Calculated properties

monoclinic HfO₂, Zr-for-Hf substitution (Zr_Hf), charge -1, spin 1/2, about C1 symmetry, nucleus: Hf with 7 O at 2.05 to 2.25 Å, 5.77 Å from the atom with the most spin | r2SCAN on HSE06 geometries (remark: hardly checked against measurements for such a metal; the orbital term is left out, and may be large; the isotropic part lacks core polarization) | isotropic hyperfine coupling constant of ¹⁷⁷Hf 8.43 MHz | ¹⁷⁷Hf anisotropic hyperfine parameter b (A∥ = a + 2b) -0.25 MHz